DFT results

Task: estimate the harmonic transition-state theory on RPBE//rev-vdW-DF2 result for CH₃CHCH₂(ads) → CH₃CHCH(ads) + H(ads) on the Mo(110) surface.
Answer: log10 of the forward rate coefficient in s⁻¹ at 200 °C 10.0, log10 of the forward rate coefficient in s⁻¹ at 300 °C 10.6, log10 of the forward rate coefficient in s⁻¹ at 400 °C 11.0, common logarithm of the rate constant of the back reaction in s⁻¹ per site, at 300 °C and unit coverages 5.1 and log10 of the reactive sticking probability at 300 °C -0.8

Q: What does HSE06-D3(BJ)//r2SCAN+rVV10 give for the etch step (*Ge)(*GeH)(*Si)Si(OH) + HBr(g) → (*Ge)(*GeH)SiBr(OH) + *SiH (HBr breaking the Si-Si back bond) on dimer-reconstructed (100) face of Si₀.₅Ge₀.₅ with OH bound to each dimer's silicon atom and H to its germanium partner, alternating sides along the row (reactant geometry at Si: r(Si–O) = 1.66, r(Si–Si) = 2.36, r(Si–Ge) = 2.40 and 2.47 Å, scissile bond 2.36 Å, A_cell = 1.22 nm²) (remark: its k-points omit Γ, so the gap may be too wide; one random arrangement of the alloy; other bonds change too)?
A: The computed gap between the highest occupied and lowest unoccupied levels of the thin slab with adsorbed products, including surface states is 2.08 eV.

Q: What does HSE06+rVV10 on r2SCAN+rVV10 geometries give for one Al atom on a substrate-free 1T-ZrS₂ single layer with an isolated S vacancy in the upper atomic plane of S (remark: not checked against measurements)?
A: The ΔE‡ for downward passage through the sheet, relative to the landing site on the upper face is 1.82 eV and the penetration barrier from below, relative to the landing site is 1.47 eV.

Task: estimate the r2SCAN ΔSCF on r2SCAN+rVV10 geometries result for a Xe atom (no bond to the surface) of reacted XeF2 (split into Xe (with no bond to the surface) and 2 × F (on Si)) on silicon (100) surface in the 2×1 reconstruction with one chlorine atom bonded to each dimer atom (surface concentration Γ = 0.85 nm⁻²) (remark: not checked against measurements; other products may be lower).
Answer: Xe 3d5/2 BE shift from Xe with 2 bonded F neighbors in XeF₂ vapor -4.13 eV, Xe 3d5/2 XPS shift due to initial-state effects, relative to Xe with 2 bonded F neighbors in XeF₂ vapor -3.11 eV and final-state relaxation contribution to the Xe 3d5/2 chemical shift from xenon bonded to 2 fluorine atoms in the free XeF₂ molecule -1.02 eV